Task: estimate the RPBE on rescaled r2SCAN geometries result for the C_i-H_i defect pair in Mo in Im-3m (pair at 2.43 Å in a cell of 108 lattice sites, bridged by 2 host atoms, 6 Mo in the first shell of C, 4 in that of H) (remark: not checked against measurements; the interaction reaches far, so further shells and periodic images may matter).
Answer: binding energy (positive if they attract) -0.002 eV

Q: What does RPBE on rescaled r2SCAN geometries give for the Si-Si pair (Si on Ru's site) in Ru in P63/mmc (96-site supercell, 5.02 Å apart, on lattice sites 5.06 Å apart, sharing 1 host neighbour) (remark: the same calculation in r2SCAN missed its lab check on indium's pairs in Cu and Ag; the interaction reaches far, so further shells and periodic images may matter)?
A: The binding energy (positive if they attract) is 0.079 eV.